DFT results

- ordered Ga0.5Al0.5As0.25P0.75 (Fmm2): DFT (PBE) unit cell dimension a 7.871 Å, lattice parameter b 7.871 Å, lattice parameter c 11.12 Å, crystal density 3.484 g/cm^3, average nearest-neighbor distance 2.395 Å, shortest Ga nearest-neighbour distance 2.388 Å